DFT results

[PBEsol on HSE06 geometries] θ-Al2O3 [C2/m], vacancy of O next to a vacancy of O, charge +1, spin 1/2, on the O site with 3 Al at a mean 1.83 Å and the O site with 3 Al at a mean 1.79 Å, about C1 symmetry, nucleus: Al with 5 O at 1.83 to 1.96 Å, 3.23 Å from the atom with the most spin (remark: this charge is never the stable one): e²qQ/h of ²⁷Al = 6.99 MHz, local spin population from Voronoi analysis = 0.051 electrons
[HSE] wurtzite AlN [P63mc], O on N's site next to O on N's site, charge -1, spin 1/2, about C1 symmetry, nucleus: Al with 3 N at 1.94 to 1.98 Å and 1 Al at 2.54 Å, 3.0 Å from the atom with the most spin (remark: this charge is never the stable one): e²qQ/h of ²⁷Al = -9.33 MHz, quadrupolar asymmetry parameter η_Q = 0.38, local spin population from Voronoi analysis = 0.162 electrons, site-projected net spin of s character (PAW sphere) = -0.007 electrons, l = 1 component of the spin population in the atom's PAW sphere = 0.021 electrons, d-orbital spin population in the atom's PAW sphere = 0.022 electrons